First-principles data

a ZrNi3 (10-10)/MgMoO4 (110) junction was studied in r2SCAN+rVV10, where its shortest film–substrate distance equals 1.92 Å and its potential step due to the interface dipole equals 0.09 eV. Within r²SCAN, Zn3Sn on amorphous ZrO2 (remark: a learned potential made the glass) is found to have a separated-electrode WF of 4.193 eV and an ideal work of separation with unrelaxed surfaces of 0.713 J m⁻². Within r²SCAN, ZrO2 with a Ru3Zn metal gate (remark: a learned potential made the glass; this method failed a lab check: effective work function on HfO₂) is found to have an eWF of 4.168 eV. an a-SiO2/largely crystalline HfO2 stack with a dipole layer of 75% Ge/25% Ba oxide was studied in r²SCAN (remark: a learned potential made the glass), where its ΔVth equals -0.513 V, its thickness increase equals 2.771 Å and its energy per cation with respect to the bulk crystalline oxide equals -0.357 eV. Ga2AsSb (110) with a Re overlayer was studied in r²SCAN, where its γ_int equals 1.36 J m⁻². diamond (100) with an YTe overlayer was studied in r²SCAN, where its γ_int equals 3.72 J m⁻². YGaO3/KTa0.5Sb0.5O3 on SrTiO3(001) was studied in a dielectric-dependent hybrid + SOC, where its VBO (YGaO3 − KTa0.5Sb0.5O3) equals 0.293 eV, its calculated band gap Eg of YGaO3 equals 5.972 eV and its calculated band gap Eg of KTa0.5Sb0.5O3 equals 5.484 eV. a CaCrO4 (110)/ZnO (10-10) junction was studied in r2SCAN+rVV10, where its work of interfacial separation equals 0.72 J m⁻², its shortest film–substrate distance equals 1.99 Å and its potential step due to the interface dipole equals -0.04 eV. Au (001) deposited on Sr-terminated SrVO3 (001) was studied in r2SCAN+rVV10, where its work of separation (WoS) equals 1.32 J m⁻², its work of adhesion (limited to the metal's work of cohesion) equals 1.32 J m⁻², its contact angle equals 93 ° and its vertical distance across the interface equals 2.98 Å. Within r2SCAN+rVV10, I-42d AgAlS2(110) on R-3m BaGeF6(11-20) is found to have a work of interfacial separation of 0.28 J m⁻², a shortest film–substrate distance of 1.85 Å and a potential step due to the interface dipole of 1.20 eV. PtSe2 (0001)/Bi2O2S (110) was studied in r2SCAN+rVV10 with HSE06 band edges (remark: this method failed a lab check: a barrier's change between two metals on one substrate), where its p-type SBH equals 0.52 eV. Within r²SCAN, AlGaN2 (0001) with a Ta5Si3 overlayer is found to have a γ_int of 2.23 J m⁻². Within r2SCAN+rVV10 with HSE06 band edges, MgAl2O4 (100) on orthorhombic BaTiO3 (100) is found to have a VBO (MgAl2O4 − BaTiO3) of -1.67 eV and a CBO (MgAl2O4 − BaTiO3) of 2.08 eV. ZrO2 with a TaY metal gate was studied in r2SCAN with HSE06 band edges (remark: a learned potential made the glass; doubtful), where its p-type SBH equals 4.39 eV. monolayer ZrNI stacked on monolayer MoSi2N4 was studied in r2SCAN+rVV10 with HSE06 band edges, where its CBO (ZrNI − MoSi2N4) equals -0.601 eV. Within HSE06 + SOC, the junction between Ge and In0.0625Ga0.9375As0.875Sb0.125, (110) orientation, at the in-plane lattice constant of GaAs (remark: this method failed a lab check: barrier for electrons) is found to have a CBO (In0.0625Ga0.9375As0.875Sb0.125 − Ge) of -0.054 eV. 4H-SiC (0001) with a HfW2 overlayer was studied in r2SCAN with HSE06 band edges (remark: this method failed its lab check), where its n-type SBH equals 1.12 eV and its p-type SBH equals 2.02 eV. MoP (10-11)/AgGaTe2 (110) was studied in r2SCAN+rVV10 with HSE06 band edges (remark: this method failed a lab check: a barrier's change between two metals on one substrate), where its n-type SBH equals 0.78 eV and its p-type SBH equals 0.28 eV. GaAs (110) on Si3Ge (112) [diamond structure (110)] was studied in r2SCAN+rVV10 with dielectric-dependent hybrid r2SCAN band edges (remark: not checked against measurements), where its VBO (GaAs − Si3Ge) equals -0.20 eV and its CBO (GaAs − Si3Ge) equals 0.35 eV. monolayer Sb2Te3 on VSe2 was studied in r2SCAN+rVV10, where its work of separation without relaxation equals 0.290 J m⁻², its out-of-plane spacing between the 2D layer and the electrode equals 3.42 Å, its work function Φ of the contact equals 5.227 eV and its vacuum level (VL) shift due to the added sheet equals -0.366 eV. V3Pt on GaN(000-1) was studied in r2SCAN with HSE06 band edges (remark: this method failed its lab check), where its n-type SBH equals 1.04 eV and its p-type SBH equals 2.11 eV. Within dielectric-dependent PBE0, Si0.5Y0.5O1.27N0.32 in contact with GaN (remark: a learned potential made the glass) is found to have a calculated dielectric film band gap (Eg) of 5.742 eV. the junction between In0.125Al0.875As0.4375P0.5625 and In0.125Al0.875As0.5625P0.4375, (001) orientation, at the in-plane lattice constant of GaAs was studied in HSE06 + SOC, where its CBO (In0.125Al0.875As0.5625P0.4375 − In0.125Al0.875As0.4375P0.5625) equals 0.057 eV, its VBO (In0.125Al0.875As0.4375P0.5625 − In0.125Al0.875As0.5625P0.4375) equals -0.051 eV, its calculated band gap Eg of In0.125Al0.875As0.4375P0.5625 equals 1.961 eV and its calculated band gap Eg of In0.125Al0.875As0.5625P0.4375 equals 1.967 eV. F-43m CdTe(110) on Pnma YScO3(001) was studied in r2SCAN+rVV10 with HSE06 band edges, where its VBO (CdTe − YScO3) equals 1.93 eV and its CBO (CdTe − YScO3) equals -3.09 eV.